{"compound": "Cd4ZnS4Te", "space_group": "R3m", "system": "Cu substituting for Cd (site 4 of 4), 1 in 16", "method": "DFT (PBEsol)", "remark": "doubtful: it includes the strain energy of another functional's geometry", "energy of substitution [eV]": 1.18}
{"compound": "RaBe2P2(100) surface", "space_group": "I4/mmm, No. 139", "system": "9.4 Å film", "method": "HISS", "IP [eV]": 4.35}
{"compound": "Pt2Sn3", "space_group": "P63/mmc, No. 194", "method": "vdW-DF-cx", "electronic density of states near the Fermi level (within about 0.4 eV) [states/eV per atom]": 0.347}
{"compound": "Ca2LaCu", "space_group": "P4mm, No. 99", "system": "neutral Ca vacancy defect (13-fold site), 32-atom cell", "method": "DFT-LDA", "electronic density of states near the Fermi level (within about 0.4 eV) [states/eV per atom]": 1.127}
{"compound": "Na2NbF6", "space_group": "P42/mnm", "system": "Sn substituting for Nb, 1 in 4", "method": "r2SCAN meta-GGA", "lattice constant a [Å]": 5.016, "c lattice constant [Å]": 10.19, "mean dopant-site bond length (CN = 6) [Å]": 1.976, "volume change per atom [%]": 0.024}
{"compound": "La3ZrO", "space_group": "Pm-3m, No. 221", "system": "neutral Zr vacancy defect, 40-atom cell", "method": "optB88-vdW", "electronic density of states near the Fermi level (within about 0.4 eV) [states/eV per atom]": 1.076}
{"compound": "BiSb2GaTe6", "space_group": "Cm, No. 8", "system": "neutral Sb vacancy defect (site 2 of 2), 30-atom cell, from the pure elements", "method": "DFT-LDA", "remark": "doubtful: it includes the strain energy of another functional's geometry", "E_form [eV]": 1.89}
{"compound": "FrRuF6", "space_group": "R-3m, No. 166", "system": "neutral F vacancy defect, 24-atom cell", "method": "DD-PBE0", "theoretical max. energy gap near EF [eV]": 4.714, "theoretical energy gap between occupied and unoccupied states [eV]": 4.714, "net spin magnetization integrated over the cell [μ_B]": 8, "maximum local spin moment [μ_B]": 2.010}
{"compound": "α-gadolinium sesquisulfide(001) surface", "system": "7.5 Å film", "method": "HSE12", "IP [eV]": 7.64}
{"compound": "Cu3VSe2Te2", "space_group": "Cmm2", "system": "neutral Cu-on-Te antisite, 32-atom cell", "method": "r2SCAN meta-GGA", "net spin magnetization integrated over the cell [μ_B]": 1, "maximum local spin moment [μ_B]": 0.947}
{"compound": "SrCaZn2Sn2", "space_group": "P3m1", "system": "(11-20) surface, 7.0 Å film", "method": "vdW-DF2", "work function [eV]": 3.38}
{"compound": "In4AlP2As3", "space_group": "P1, No. 1", "system": "neutral antisite Al on the As sublattice (next to 2 Al and 2 In), 30-atom cell", "method": "HSE06 hybrid DFT", "theoretical energy gap between occupied and unoccupied states [eV]": 0.000}